Task: estimate the HSE result for a neutral vacant Rh site (Va_Rh) in a sheet of RhPoBr (36-atom supercell).
Answer: electron affinity (EA) 4.47 eV

Q: What does r2SCAN+D3(BJ) give for the (11-20) facet of Li3CuCl4 (R3m, #160) (film thickness 5.7 Å)?
A: The electron affinity (EA) is 2.21 eV.

Q: What does r²SCAN give for the (010) facet of YScTe3 (P21/m, #11) (film thickness 4.2 Å)?
A: The electron affinity (EA) is 4.29 eV.

Q: What does MGGAC give for an atomically thin sheet of Sb4STe5?
A: The electron affinity (EA) is 4.05 eV.

Q: What does r²SCAN give for the (010) facet of In2GaP2As (Cm, #8) (film thickness 10.2 Å)?
A: The electron affinity (EA) is 4.02 eV.

Q: What does TASK give for a sheet of In3GaSe4 (Cm) (2 layers) (remark: doubtful)?
A: The electron affinity (EA) is 3.61 eV.

Q: What does r²SCAN give for the (100) facet of Hg5S2Se2Te (I-4m2, #119) (film thickness 4.3 Å)?
A: The electron affinity (EA) is 4.28 eV.

Q: What does HSE give for the (11-20) facet of ZnAlPS (R3m, #160) (film thickness 5.7 Å)?
A: The electron affinity (EA) is 4.19 eV.